According to HISS+SOC, a sheet of Zr2Se3Te (space group Cc) (2 layers) has a computed smallest direct gap of 0.712 eV.
According to WC, the (100) surface of SrTe2 (space group I4/mcm) (thickness t = 3.5 Å) has a computed smallest direct gap of 0.824 eV.